First-principles data

Crystal & Symmetry & System & Functional & Remark & Harmonic frequency ω [1/cm] \\
\hline
monoclinic HfO2 & P21/c & interstitial H next to interstitial O, charge -1, C1 symmetry, local vibrational mode: the 3rd highest of 3, a bend or wag of H across its bond to O & RPBE at r2SCAN's lattice & may lie within the host's longitudinal optical band & 839 \\